DFT results

Task: estimate the PET-OMat-S (machine-learned potential) result for the (010) surface of NiPtSi2 in Pmc21 (thickness t = 17.4 Å).
Answer: surface energy per unit area 1.83 J/m^2

Q: What does WC give for NiIn3 in C2/m?
A: The DOS within ~0.4 eV of EF is 0.484 states/eV per atom.

Q: What does r2SCAN+D3(BJ) give for the (11-20) surface of Al2PSb in R3m (14.4 Å film)?
A: The surface energy per unit area is 0.77 J/m^2.

Q: What does PET-OMAD-S (machine-learned potential) give for ordered Sc0.5In0.125Al0.25Ga0.125N in P2/m?
A: The mean atomic volume is 10.5 Å³ per atom.

Task: estimate the DFT-r2SCAN result for In substituting for Sn (next to 3 Ge and 1 Si) in Sn2SiGe3 in P3m1 (1 in 8).
Answer: unit-cell edge length a 4.184 Å, lattice parameter c 10.36 Å, average bond length at the dopant site (4 nearest neighbors) 2.587 Å and per-atom volume change ΔV/V0 -0.208 %

Q: What does rev-vdW-DF2 give for a neutral Sb vacancy (site 2 of 3) in GeBiSb3Te7 in P3m1 (36-atom cell) (remark: doubtful)?
A: The total spin moment ms of the cell is 0.024 Bohr magnetons and the maximum spin magnetic moment on a single atom is 0.001 Bohr magnetons.

Q: What does DFT-PBE give for a neutral Nb vacancy (VNb) in niobium (cell size N_atoms = 32)?
A: The average outward relaxation of the first-neighbor shell around the defect is -0.138 Å and the displacement d_max of the most displaced host atom is 0.138 Å.

Q: What does DFT-PBEsol give for the (11-20) surface of Al2In2AuCo in R-3m (thickness t = 4.2 Å)?
A: The DOS within ~0.2 eV of EF is 0.672 states/eV per atom.

Task: estimate the revPBE result for the (11-20) surface of SnInAgCu in P3m1 (thickness t = 4.3 Å).
Answer: DOS within ~0.2 eV of EF 0.711 states/eV per atom

Q: What does DFT-r2SCAN give for the (100) surface of AlScPAs in Pmn21 (thickness t = 6.1 Å) (remark: doubtful: it includes the strain energy of another functional's geometry)?
A: The surface energy per unit area is 0.75 J/m^2.

Task: estimate the DFT-PBEsol result for the (110) surface of TlCsClI in P4mm (thickness t = 10.5 Å) (remark: doubtful: it includes the strain energy of another functional's geometry).
Answer: surface energy per unit area 0.11 J/m^2

Q: What does DFT-PBEsol give for a neutral Fe vacancy in FePtNi6 in P4/mmm (32-atom cell, from the pure elements)?
A: The formation enthalpy is 2.06 eV.